crystal  symmetry  method  energy of formation [eV/atom]  experiment
Ti2Ni8IrPtAl4  Cmm2, No. 35  r²SCAN  -0.56  -
chalcopyrite BeGeAs2  -  r²SCAN  -0.24  -
Ti2Ta4Ge2C3N  R-3m, No. 166  r²SCAN  -0.83  -
Hf7SiO16  P-4m2, No. 115  r²SCAN  -3.64  -
W2NiC3  R3m, No. 160  r²SCAN  0.21  -
Na4AlSi7ON11  P1, No. 1  r²SCAN  -1.37  -
ErHf2Os3  P4/mmm  r²SCAN  -0.62  -
tellurium(VI) oxide  R32, No. 155  r2SCAN+rVV10  -0.98  TeO3 (R-3c): formation enthalpy = -348 kJ/mol (298 K)
ScZr8Bi  Cmmm, No. 65  r2SCAN+rVV10  -0.11  -
TiV4WB2  Amm2, No. 38  r²SCAN  -0.43  -
YOs4Ge2  P42/mnm, No. 136  GGA-PBEsol  -0.24  -
Y3CoNi2Al3  P-62m  GGA-PBEsol  -0.55  -